r²SCAN molecular dynamics run on F- and NH-containing amorphous Si3N4 after atomic rearrangement, one impact of a neutral 50 eV Ar atom, incidence along the surface normal, impact parameter 0.33 Å with respect to H at 1.0 Å depth and 0.78 Å with respect to N at 1.8 Å depth, surface temperature 0 K, depth counted downward from the top host atom (remark: one trajectory, not a mean; a learned potential made the glass) finished: nearest-neighbor distance of the projectile at t = 0.8 fs = 2.97 angstrom, nearest-neighbor distance of the projectile at t = 5 fs = 2.33 angstrom, nearest-neighbor distance of the projectile at t = 9.2 fs = 1.71 angstrom, nearest-neighbor distance of the projectile at t = 13.5 fs = 1.31 angstrom, nearest-neighbor distance of the projectile at t = 16.9 fs = 1.52 angstrom, nearest-neighbor distance of the projectile at t = 18.4 fs = 1.68 angstrom
r²SCAN molecular dynamics run on Si(100)-(2×1) with H-saturated dimers (1 H on each dimer Si), one impact of a neutral 5 eV H atom, along the normal, straight-in line passing 1.92 Å from Si (z = −1.2 Å) and 0.14 Å from Si (z = −2.5 Å), z from the top, slab at 0 K, depth convention positive below the host's highest atom (remark: one trajectory, not a mean) finished: nearest-neighbor distance of the projectile at t = 0.3 fs = 2.88 angstrom, nearest-neighbor distance of the projectile at t = 2.3 fs = 2.73 angstrom, nearest-neighbor distance of the projectile at t = 4.3 fs = 2.73 angstrom, nearest-neighbor distance of the projectile at t = 6.3 fs = 2.56 angstrom, nearest-neighbor distance of the projectile at t = 8.3 fs = 2.19 angstrom, nearest-neighbor distance of the projectile at t = 10.3 fs = 1.66 angstrom
r²SCAN molecular dynamics run on (100) face of Si0.5Ge0.5 with a dimer reconstruction of 2×1 periodicity and one chemisorbed chlorine per dimer atom, one impact of a neutral 15 eV Ar atom, θi = 0°, b = 0.53 Å from Cl at +2.0 Å and 1.22 Å from Ge at 0 Å relative to the top, T_slab = 0 K, depth positive below the host's top atom and negative above (remark: one trajectory, not a mean) finished: nearest-neighbor distance of the projectile at t = 1.3 fs = 3.68 angstrom, nearest-neighbor distance of the projectile at t = 8.9 fs = 3.04 angstrom, nearest-neighbor distance of the projectile at t = 16.6 fs = 2.41 angstrom, nearest-neighbor distance of the projectile at t = 25 fs = 1.88 angstrom, nearest-neighbor distance of the projectile at t = 29.2 fs = 1.77 angstrom, nearest-neighbor distance of the projectile at t = 41.7 fs = 2.18 angstrom
r²SCAN molecular dynamics run on bare TiN(100), one impact of a neutral 5 eV O atom, incident along the normal, aimed at a point 0.1 Å from the highest Ti atom, on a line that passes 0.10 Å from Ti 0.2 Å below the top and 0.10 Å from N 2.2 Å below the top, slab at 0 K, depths below the host's highest atom, negative above it (remark: one trajectory, not a mean) finished: nearest-neighbor distance of the projectile at t = 43.3 fs = 3.16 angstrom
r²SCAN molecular dynamics run on hydroxylated monoclinic HfO2(-111), 2.3 terminal and 2.3 bridging OH groups per square nanometre, after 3.1 OH-to-chlorine exchanges per square nanometre, one impact of a neutral 25 eV Ar atom, normal incidence, aimed 0.1 Å from the highest Hf atom, on a line passing 1.87 Å from O at the top and 0.10 Å from Hf 1.0 Å below the top, slab at 0 K, depth measured below the host's highest atom, negative above it (remark: one trajectory, not a mean) finished: nearest-neighbor distance of the projectile at t = 1.2 fs = 3.66 angstrom, nearest-neighbor distance of the projectile at t = 7.1 fs = 3.16 angstrom, nearest-neighbor distance of the projectile at t = 13 fs = 2.74 angstrom, nearest-neighbor distance of the projectile at t = 18.9 fs = 2.41 angstrom, nearest-neighbor distance of the projectile at t = 25 fs = 2.06 angstrom, nearest-neighbor distance of the projectile at t = 32.8 fs = 1.58 angstrom
r²SCAN molecular dynamics run on pristine Ge(100) in the p(2×2) asymmetric-dimer structure, one impact of a neutral 50 eV Ar atom, normally incident, offset 0.1 Å from the centre of the widest interatomic gap at the top, straight-line path 1.88 Å from one Ge 1.6 Å below the top and 0.26 Å from a second Ge 3.0 Å below the top, Ts = 0 K, depth positive into the host from its highest atom, negative above (remark: one trajectory, not a mean) finished: nearest-neighbor distance of the projectile at t = 0.8 fs = 3.90 angstrom, nearest-neighbor distance of the projectile at t = 5 fs = 3.58 angstrom, nearest-neighbor distance of the projectile at t = 9.2 fs = 3.16 angstrom, nearest-neighbor distance of the projectile at t = 13.4 fs = 2.67 angstrom, nearest-neighbor distance of the projectile at t = 17.7 fs = 2.27 angstrom, nearest-neighbor distance of the projectile at t = 22.1 fs = 1.95 angstrom
r²SCAN molecular dynamics run on Mo(110)(2×1)-O at half-monolayer coverage, threefold-hollow sites, one impact of a neutral 50 eV Ar atom, θ = 0° from the surface normal, impact parameter b = 0.72 Å (O, height 1.1 Å) and 0.97 Å (Mo, depth 0.1 Å), T_slab = 0 K, depth = 0 at the topmost host atom, negative above (remark: one trajectory, not a mean) finished: nearest-neighbor distance of the projectile at t = 41.2 fs = 2.34 angstrom, nearest-neighbor distance of the projectile at t = 52.5 fs = 2.31 angstrom, nearest-neighbor distance of the projectile at t = 63 fs = 2.56 angstrom, nearest-neighbor distance of the projectile at t = 85.4 fs = 3.27 angstrom, nearest-neighbor distance of the projectile at t = 96.5 fs = 3.78 angstrom
r²SCAN molecular dynamics run on low-cristobalite SiO2(101) carrying 4.9 non-geminal silanols per nm², one impact of a neutral 50 eV Ar atom, θ = 0° from the surface normal, impact parameter b = 0.60 Å (H, height 0.1 Å) and 1.31 Å (O, depth 0.3 Å), T_slab = 0 K, depth = 0 at the topmost host atom, negative above (remark: one trajectory, not a mean) finished: nearest-neighbor distance of the projectile at t = 0.8 fs = 2.98 angstrom, nearest-neighbor distance of the projectile at t = 5 fs = 2.34 angstrom, nearest-neighbor distance of the projectile at t = 9.2 fs = 1.74 angstrom, nearest-neighbor distance of the projectile at t = 13.4 fs = 1.37 angstrom, nearest-neighbor distance of the projectile at t = 18.4 fs = 1.76 angstrom, nearest-neighbor distance of the projectile at t = 23.6 fs = 2.08 angstrom
r²SCAN molecular dynamics run on bare W(110), one impact of a neutral 35 eV Ar atom, incident along the normal, aimed at a point 0.1 Å from the middle of the widest gap between the top atoms, on a line that passes 1.57 Å from W at the top and 1.73 Å from W at the top, slab at 0 K, depths below the host's highest atom, negative above it (remark: one trajectory, not a mean) finished: nearest-neighbor distance of the projectile at t = 1 fs = 4.27 angstrom, nearest-neighbor distance of the projectile at t = 6 fs = 3.67 angstrom, nearest-neighbor distance of the projectile at t = 11 fs = 3.10 angstrom, nearest-neighbor distance of the projectile at t = 16.1 fs = 2.56 angstrom, nearest-neighbor distance of the projectile at t = 21.3 fs = 2.09 angstrom, nearest-neighbor distance of the projectile at t = 27.2 fs = 1.78 angstrom